Calculated properties

Calculations on TaRuCoGa (P4/nmm, no. 129) with HSE03 yield a mean density of states in a window of roughly ±0.4 eV centred on EF of 0.254 states/eV per atom.
With HSE06, we obtain for Pt2P (I4/mcm, no. 140) (on the lattice of Ni2P) a mean density of states in a window of roughly ±0.4 eV centred on EF of 0.307 states/eV per atom.
Calculations on Sr3NiBi2O9 (P-3m1, no. 164) with HSE06 yield a mean density of states in a window of roughly ±0.4 eV centred on EF of 0.070 states/eV per atom.
Calculations on VMoP2 (P-6m2) with HSE06 yield a mean density of states in a window of roughly ±0.4 eV centred on EF of 0.415 states/eV per atom.
Calculations on VZr5C6 (C2/m) (on the lattice of HfZr5C6) with PBEsol yield a mean density of states in a window of roughly ±0.4 eV centred on EF of 0.299 states/eV per atom.
With PBEsol, we obtain for Nb4GaTe8 (F-43m, no. 216) a mean density of states in a window of roughly ±0.4 eV centred on EF of 0.615 states/eV per atom.
With HSE03, we obtain for Zr8Ru3Pd (P4/mmm, no. 123) a mean density of states in a window of roughly ±0.4 eV centred on EF of 0.712 states/eV per atom.
Calculations on HT-TiPtGe (Pnma, no. 62) with r²SCAN yield a mean density of states in a window of roughly ±0.4 eV centred on EF of 0.400 states/eV per atom, a VRH shear modulus G of 80.45 GPa, an E_Hill of 211.0 GPa, a ν (Hill average) of 0.311, a polycrystalline longitudinal sound velocity of 5.114 km/s and a S-wave velocity of the polycrystalline material of 2.677 km/s.
Calculations on HfTi3Se8 (C2/m, no. 12) (at 1 GPa) with GFN1-xTB (tight binding) (remark: doubtful: it relaxed to a cell whose proportions differ from the given one's by over 8%) yield a mean density of states in a window of roughly ±0.4 eV centred on EF of 1.634 states/eV per atom.
With LDA, we obtain for NbSn3S2Se6 (P2/m) (-1.5% uniaxial strain along [001], other dimensions held) a mean density of states in a window of roughly ±0.4 eV centred on EF of 0.284 states/eV per atom.
With GFN1-xTB (tight binding), we obtain for ZrSnPt3Se10 (P3m1) (+1.6% biaxial strain in the (0001) plane, other dimensions held) (remark: doubtful: it relaxed to a cell whose proportions differ from the given one's by over 8%) a mean density of states in a window of roughly ±0.4 eV centred on EF of 0.565 states/eV per atom, a strain-induced change in total energy of 4.610 meV per atom and a mean in-plane stress σ∥ (positive = tensile) of 2.361 GPa.
Calculations on Sc2HfZr3Al6 (Imm2, no. 44) (Imm2 order with 67% unlike pairs) with HSE06 yield a mean density of states in a window of roughly ±0.4 eV centred on EF of 0.557 states/eV per atom.
Calculations on tungsten pentoxide (W2O5) (C2/c, no. 15) (-3% biaxial strain in the (001) plane) with MGGAC yield a mean density of states in a window of roughly ±0.4 eV centred on EF of 0.314 states/eV per atom.
With r2SCAN+D3(BJ)-ATM, we obtain for HfZrPt12In2 (I4/mmm, no. 139) a mean density of states in a window of roughly ±0.4 eV centred on EF of 0.463 states/eV per atom.
Calculations on Nb3TiSi2Sn2 (P3m1, no. 156) with r²SCAN yield a mean density of states in a window of roughly ±0.4 eV centred on EF of 0.492 states/eV per atom.
With PBEsol, we obtain for Ba4Ge3O10 (I4/mmm, no. 139) (on the lattice of Ba4Sn3O10) a mean density of states in a window of roughly ±0.4 eV centred on EF of 0.298 states/eV per atom.